Computed values

bare (0001) surface of α-Al2O3, surface Al atom (bonded to 3 O, and to O of the adsorbate; 0.3 Å above the adsorbate-free surface's top heavy atom) beside intact adsorbed acetylacetone (enol), adsorbed at an areal density of 0.73/nm² by r2SCAN ΔSCF on r2SCAN+rVV10 geometries (remark: its calibration, in a metal, may not carry over; at best metastable, as a reacted form is lower) => binding energy Eb of the aluminum 2p3/2 level with respect to the vacuum level of the surface without adsorbates (calibrated to one measured line) 78.62 eV